Computed values

the Cl + Ru system (two neutral atoms in free space) (lowest-energy electronic solution found, head-on encounter, energy as E_CM) was studied in scalar-relativistic PBE0 (remark: not checked against measurements), where its minimum interatomic separation R_min in a collision at 1 eV equals 1.680 Å, its minimum interatomic separation R_min in a collision at 3 eV equals 1.614 Å, its minimum interatomic separation R_min in a collision at 10 eV equals 1.466 Å, its minimum interatomic separation R_min in a collision at 30 eV equals 1.261 Å, its minimum interatomic separation R_min in a collision at 100 eV equals 1.011 Å and its minimum interatomic separation R_min in a collision at 300 eV equals 0.793 Å. Within LAK on r2SCAN geometries, an In atom (with a share of the trapped electrons; neighbours O at 2.16, 2.16, 2.21, 2.29 and 2.29 Å; nearest metal In at 2.96 Å; 1.89 Å from the defect) at an O vacancy (charge 0; the missing O was bonded to 2 In and 1 Ga; nearest metals In at 1.7 Å, In at 1.9 Å, Ga at 2.3 Å, In at 3.3 Å and In at 3.7 Å) in amorphous InGaZnO_x (In/Ga/Zn molar ratio 3/1/2) (remark: such values missed their lab check, which had only other elements; a learned potential made the glass; it may ionize in a larger cell) is found to have a ¹¹⁵In NQCC (C_Q) of 154 MHz and an asymmetry η_Q of the quadrupole coupling tensor of 0.23. Within r²SCAN, a Si_Sn center in rutile tin dioxide (zero net charge) is found to have a distance of the silicon atom from its nominal lattice position of 0.00 Å. Within r2SCAN-D4//rev-vdW-DF2, the sublimation of 1/2 mol of solid Ta₂I₁₀ to give 1 mol of gaseous TaI₅ (molecular lattice, sp. gr. P1̄, primitive-cell Z = 1, hypothetical packing borrowed from the Nb congener) (remark: the same calculation in rev-vdW-DF2 missed its lab check on differences between like compounds) is found to have a ΔE_sub (static, no vibrations) of 99.8 kJ mol⁻¹ and a heat of sublimation at 298 K of 94.9 kJ mol⁻¹. the gas-phase dissociative ionization e⁻ + MoCp(NH2) → MoCp + NH2⁺ + 2 e⁻ was studied in r2SCAN-D4//ωB97X-D3(BJ) (remark: not checked against measurements), where its thermochemical threshold at 0 K equals 15.17 eV. the gas-phase reaction Co(MeCp)(C2H4)2 + NH3 → Co(NH2)(C2H4)2 + MeCpH was studied in ωB97M(2)//PBE0-D3(BJ) (remark: not checked against measurements; far from the other functionals; the products need a change of spin; the barrier from the reactants' complex may be much higher), where its enthalpy of activation, ΔH‡, at T = 298 K for a single step, with separated reactants as the zero of enthalpy equals 370.2 kJ mol⁻¹. An O atom (neighbours Zn at 1.99 Å (which has 4 O), In at 2.07 Å (5 O), In at 2.13 Å (6 O), Ga at 2.25 Å (5 O)) in amorphous InGaZnO_x (In/Ga/Zn molar ratio 1/1/2) (quenched, defect-free, sample ID 3, 1 eV broadening applied, energy calibrant: measured ZnO peak) was studied in LAK with a full core hole on r2SCAN geometries (remark: not checked against measurements; a learned potential made the glass), where its oxygen K-edge photoabsorption cross section at peak 1 of 2 equals 1.07 Mb and its σ_peak (O K-edge, 2nd of 2 peaks) equals 0.77 Mb. the reaction AlH3(N(CH3)3)* → AlH2(N(CH3)3)* + H* on Al-terminated θ-CuAl2(001) precovered with 1.1 acac per nm² (1.83 nm² cell, acac: acetylacetonate) was studied in harmonic transition-state theory on RPBE//rev-vdW-DF2 (remark: may be too fast, as any rise to the separated fragments isn't counted), where its log10(k_f/s⁻¹) at 200 °C equals 7.5, its log10(k_f/s⁻¹) at 300 °C equals 8.5, its log10(k_f/s⁻¹) at 400 °C equals 9.3 and its log10 of the probability of reaction per impinging gas molecule at 300 °C, provided the layer does not block it equals -3.0.